Simulation summary

When Mg₅AsP₇ (Cm, monoclinic) is calculated with DFT (PBEsol), the min. optical phonon freq. at Γ (imag. as negative) is 32.41 1/cm.
When Ti₃AlC (Pm-3m, cubic) (-1.2% equibiaxial strain in (001)) is calculated with HSE03, the min. optical phonon freq. at Γ (imag. as negative) is 220.8 1/cm.
We ran DFT (r2SCAN) on chalcopyrite MgGeP₂ (-2% equibiaxial strain in (100)) and found that its min. optical phonon freq. at Γ (imag. as negative) is 110.8 1/cm.
When Pd₅Ag₃ (Cmmm, orthorhombic) (+1.6% [010] uniaxial strain) is calculated with hybrid DFT (HSE06), the min. optical phonon freq. at Γ (imag. as negative) is 81.45 1/cm.